First-principles data

## MgSi4O9 in P-1
a learned potential, on a structure that the potential relaxed and DFT didn't results
volume after relaxation with a machine-learning interatomic potential instead of DFT: 14.63 Å3/atom
MLIP formation energy (MLIP-relaxed structure, no DFT relaxation): -3.159 eV atom⁻¹
ΔE_MLIP vs. competing phases (MLIP-relaxed, not DFT-relaxed): 44 meV atom⁻¹

## LuAsO₄ (lutetium arsenate) in #63
DFT-r2SCAN results
net magnetic moment μ: 0.0 μB per atom

## K₃Sr₂Ca₂Bi₃F₂₀ in #38
DFT-r2SCAN results
density: 4.89 g/cm3
cohesive energy per atom: 4.50 eV atom⁻¹

## K₅Ti₄O₆F₉ in #164
DFT-HSE06 results
cell volume per atom: 13 Å3/atom

## Ba3Y4O9 in R3, (10-17) surface
DFT-r2SCAN results
surface energy per unit area: 1.1 J/m²

## LiTlMg₂Zn₄S₈ in #111, start: r²SCAN
GW (G0W0 from r2SCAN) results
theoretical Eg: 3.2 eV

## CsNO2 in P42/ncm
DFT-r2SCAN results
net magnetic moment μ: 0.0 μB per atom

## Mg2Ni2Ta2O9 in P3c1
r2SCAN+U results
formation energy per atom: -2.7 eV atom⁻¹

## K₂Hf₄Ta₂N₉ in #12
r2SCAN+rVV10 results
density: 8.83 g/cm3
cohesive energy per atom: 6.74 eV atom⁻¹
DOS at EF: 0.262 per eV per atom

## FeNiSb₆ in #201, (100) face, ISPIN = 1
DFT-r2SCAN results
work function Φ: 4.6 eV

## Ir₂GeSi in #14, (201̄) face
DFT-r2SCAN results
surface energy per unit area: 1.8 J/m²

## IrAsS in #29
DFT-r2SCAN results
highest hole effective mass in any crystal direction: 0.85 m_0
energy separation to the next band at the valence band maximum: 0.18 eV
closest approach in energy of the top valence band to the next lower band around the VBM: 0.00 eV
abs(Ev↑ − Ev↓): 0.00 eV

## Na₂Ba₃O₄ in #166, (0001) face
band alignment in G0W0 (on r2SCAN's bands) results
remark: about 0.6 eV more on a face of like energy
ionisation energy of the most stable surface (G₀W₀): 3.92 eV
EA (G0W0): -0.52 eV

## ZnSiP₂ (zinc silicon phosphide) in #29, (110) face
DFT-r2SCAN results
surface energy per unit area: 0.9 J/m²

## HfTaB₄ in #63, ion: H, by: interstitial, directions: 1
a learned potential (on structures that it relaxed and DFT didn't) results
MLFF-predicted migration energy Em of H_i along the easiest route: 0.56 eV

## CsZr4N5 in R-3m, (0001) surface
DFT-r2SCAN results
work function Φ: 2.2 eV

## ScTi₂N₃ in #129, (001) face
DFT-r2SCAN results
surface energy per unit area: 1.2 J/m²

## FeCoSb in I4/m
DFT-r2SCAN results
rigidity modulus: 23 GPa
tensile modulus: 63 GPa

## Y₄Pt₂N in #227, Heᵢ center
DFT-PBEsol results
He binding energy (one added atom): -1.80 eV
ΔV_rel(He_i): 6.8 Å³
He-induced change in net cell magnetic moment (one atom added): 0.00 μB

## ScTi₃₆Si₁₇N₁₈ in #187
DFT-r2SCAN results
net magnetic moment μ: 0.0 μB per atom

## Y₃AlO₆ in #148
DFT-r2SCAN results
formation energy per atom: -3.7 eV atom⁻¹

## TlBaI₃ in #62
an estimate of Ce³⁺'s light (r2SCAN+U ΔSCF and a learned potential's force constants) results
Ce(III) luminescence Stokes shift (est.): 0.08 eV
est. emission FWHM per band (Ce³⁺ doublet, 300 K): 106 meV

## Ti₈Mo₈C₁₆H in #187, ISPIN = 1
DFT-r2SCAN results
formation energy per atom: -0.6 eV atom⁻¹

## GdHfTaO₆ in #14
DFT-r2SCAN results
formation energy per atom: -3.6 eV atom⁻¹

## Mg4CdZnTe2Se4 in P21
the study of doping limits (r2SCAN+rVV10, against HSE06's band edges) results
lowest Fermi level attainable by p-type doping, referenced to the VBM: -0.44 eV
EC − EF at the n-type doping limit: 0.11 eV
larger of the doping-limit offsets EC − E_lim(n) and E_lim(p) − EV: 0.11 eV

## AgCuBeSiTe4 in I-4, interstitial H
the study of a defect (r2SCAN+rVV10, against HSE06's band edges) results
defect formation energy (DFE) with EF at the center of the band gap, under defect-favoring growth conditions: 1.56 eV

## RbGaPo₂ in #140
DFT-HSE06 results
net magnetic moment μ: 0.0 μB per atom

## NaTa₇Ge₇Sb₇ in #129
r2SCAN+rVV10 results
cell volume per atom: 20 Å3/atom

## Sn₃Ta₂NbSe₆ in #173
r2SCAN+rVV10 results
net magnetic moment μ: 0.0 μB per atom

## Sc₂Zr₂GeS₈ in #12
DFT-r2SCAN results
weighted surface energy of the Wulff shape: 0.22 J/m²
largest {hkl} Wulff area fraction: 65 %
Wulff shape flatness: 4.72
elongation ratio of the Wulff shape: 1.12
sphericity of the Wulff shape: 0.61
nanoparticle formation energy (size 5 nm): -1.628 eV atom⁻¹

## Cr₂Ge₃O₁₂ in #14
r2SCAN+rVV10 results
formation energy per atom: -1.7 eV atom⁻¹

## Sn₂Nb₂O₇ in #4
r2SCAN+rVV10 results
cell volume per atom: 14 Å3/atom